We ran PBEsol on HSE06 geometries on Cu in an interstitial position next to a substitutional Zn atom (Cuᵢ–Zn_Si) in silicon-I (charge 0, spin 1/2, about Cs symmetry, nucleus: Si with 4 Si at 2.36 to 2.37 Å, 2.36 Å from the atom with the most spin, mean of 2 alike) (remark: the isotropic part lacks core polarization) and found that its A_iso(²⁹Si) is -4.98 MHz and its b(²⁹Si) (A∥ = a + 2b) is -3.34 MHz.